Computed values

Compound & Functional & Minimum interfacial distance [angstrom] \\
\hline
rhombohedral CsGeI3 (11-20) on a SiO2 (100) (P41212) substrate & r2SCAN+rVV10 & 1.85 \\